First-principles data

La3Rh7Sn2 [R-3m] was studied in r²SCAN, where its computed band gap with spin-orbit coupling equals 0.00 eV.

Within r²SCAN, YHfCu$_{4}$ [No. 123] is found to have a computed band gap with spin-orbit coupling of 0.00 eV.